Formula	Space group	Case	Theory	Result
ZrVC2	R-3m	-	isotropic Eliashberg theory in r²SCAN	isotropic Eliashberg Tc (r2SCAN, SOC-corrected where applicable) 11.7 K
WGe2	I4/mmm	spin-orbit: if heavy	Eliashberg theory (on r²SCAN's linear response, with PBEsol's spin-orbit correction)	isotropic Eliashberg Tc (r2SCAN, SOC-corrected where applicable) 0.0 K; superconducting transition temperature from anisotropic Eliashberg theory in r2SCAN, including any correction for spin-orbit coupling 0.0 K; electron-phonon coupling constant λ 0.20; r2SCAN logarithmically averaged phonon energy ħω_log, with the spin-orbit coupling correction if any 17.3 meV; electronic heat capacity coefficient calculated with r2SCAN, after any correction for spin-orbit interaction 1.47 mJ/(mol K²); λ⟨ω²⟩ (r2SCAN, with any SOC correction) 74 meV²